1. ordered HfSn0.5Si0.5O4 [I-4m2]: MACE-MPA-0 (machine-learned potential) (remark: doubtful: the cell and its end members may not have kept one structure) alloy formation enthalpy from the I41/amd parent compounds HfSiO4 and HfSnO4 23.45 meV atom⁻¹